La₄Al₂O (space group I4/mmm) by HSE06 (remark: without LO-TO splitting) => maximum zone-center phonon frequency (no LO-TO splitting) 352 cm^-1
Ba₄As (space group Pm-3m) by HSE06 => V/N 57.1 Å^3/atom